First-principles data

Task: estimate the LDA result for the neutral carbon vacancy (next to 3 Si and 1 Sn) in Sn2Si3C4Ge (P3m1, No. 156) (40-atom cell).
Answer: density of states N(E) averaged over approximately E_F ± 0.4 eV 0.150 states/eV per atom

Task: estimate the LDA result for the neutral tungsten vacancy (site 1 of 2) in NbW2MoSi8 (P2/m, No. 10) (24-atom cell).
Answer: density of states N(E) averaged over approximately E_F ± 0.4 eV 0.257 states/eV per atom

Task: estimate the GGA-PBE result for tin-site gallium in CdSnPBi (R3m, No. 160) (1 in 7).
Answer: density of states N(E) averaged over approximately E_F ± 0.4 eV 0.155 states/eV per atom

Q: What does GGA-PBE give for lanthanum nickel dicarbide (LaNiC2) (Amm2, No. 38)?
A: The density of states N(E) averaged over approximately E_F ± 0.4 eV is 0.446 states/eV per atom.

Task: estimate the r²SCAN result for Li2RhGa (F-43m, No. 216).
Answer: density of states N(E) averaged over approximately E_F ± 0.4 eV 0.311 states/eV per atom

Task: estimate the r²SCAN result for silicon-site germanium in niobium disilicide (NbSi2) (P3_112, No. 151) (1 in 18).
Answer: density of states N(E) averaged over approximately E_F ± 0.4 eV 0.302 states/eV per atom

Task: estimate the r²SCAN result for NiAs-type SnCu.
Answer: density of states N(E) averaged over approximately E_F ± 0.4 eV 0.293 states/eV per atom

Task: estimate the PBE+D3(BJ) result for tantalum-site antimony in TaWS2Se2 (P3m1, No. 156) (1 in 4).
Answer: density of states N(E) averaged over approximately E_F ± 0.4 eV 0.240 states/eV per atom

Q: What does GGA-PBE give for iridium-site indium in rutile-type iridium(IV) oxide (1 in 8)?
A: The density of states N(E) averaged over approximately E_F ± 0.4 eV is 0.471 states/eV per atom.

Q: What does r²SCAN give for Cs2Rb2Au7Sn2 (R3m)?
A: The density of states N(E) averaged over approximately E_F ± 0.4 eV is 0.251 states/eV per atom and the ΔE_mix vs. R-3m Cs4Au7Sn2 and R-3m Rb4Au7Sn2 is 0.649 meV atom⁻¹.

Q: What does r²SCAN give for P substituting for N in VMoN2 (P-3m1) (1 in 18)?
A: The density of states N(E) averaged over approximately E_F ± 0.4 eV is 0.447 states/eV per atom.

Task: estimate the LDA result for Sn substituting for Pb in Ag5Pb2O6 (P-31m) (1 in 4).
Answer: density of states N(E) averaged over approximately E_F ± 0.4 eV 0.124 states/eV per atom

Q: What does GGA-PBE give for a neutral aluminum antisite on the gallium site (next to 4 N) in Ga2Al2N3P (Pmm2, No. 25) (32-atom cell)?
A: The density of states N(E) averaged over approximately E_F ± 0.4 eV is 0.042 states/eV per atom.

Q: What does SCAN give for a neutral helium interstitial defect in Ge5C (P3m1, No. 156) (24-atom cell)?
A: The density of states N(E) averaged over approximately E_F ± 0.4 eV is 0.093 states/eV per atom.

Q: What does GGA-PBE give for Ag5Cu2Al5 (P3m1, No. 156)?
A: The density of states N(E) averaged over approximately E_F ± 0.4 eV is 0.354 states/eV per atom.

Q: What does GGA-PBE give for a neutral hydrogen interstitial defect in tungsten digermanide (WGe2) (I4/mmm, No. 139) (27-atom cell)?
A: The density of states N(E) averaged over approximately E_F ± 0.4 eV is 0.248 states/eV per atom.